Calculated properties

We ran r²SCAN+rVV10 on the reaction C2H5* + H* → C2H6(g) (recombinative desorption) at two bonded surface atoms (Al-C2H5 and N-H) on otherwise clean AlN(11-20) (1.07 nm² cell) and found that its saddle-point distance R(C···H) of the bond formed in the reaction is 1.48 Å, its saddle-point distance R(Al···C) of the bond broken in the reaction is 2.11 Å, its saddle-point distance R(N···H) of the bond broken in the reaction is 1.33 Å and its lower bound on the magnitude of the unstable-mode frequency at the transition state is 1465 cm⁻¹.